Within DFT-r2SCAN, Al₅PAsSb₃ (space group R3m, rhombohedral) is found to have a formation energy of -0.4 eV/atom.
Within mBEEF, YHfB₄ (space group Pmmm, orthorhombic) is found to have a formation energy of -0.8 eV/atom.